Computed values

When the gas-phase reaction CoCp(CO) + C6H5OH → CoH(OC6H5)Cp(CO) (second reactant: a molecular model of a phenolic hydroxyl; surface modeled: an oxidised carbon mask, or a resist) is calculated with ωB97X-D3(BJ), the Δ‡S at 298 K and 1 bar (singlet PES, referenced to separated reactants) is -196.2 J/(mol K) and the zero-point energy correction to the activation enthalpy from separated reactants (singlet pathway) is -5.2 kJ mol⁻¹.

We ran ωB97M-V//r2SCAN+rVV10 on MeSO3H adsorbed on 4H-SiC(0001), with one OH on each top Si atom (coverage 1.02 per nm², intact) (remark: not checked against measurements; an idealized termination) and found that its E_slab+ads − E_slab − E_ads,free is -0.79 eV.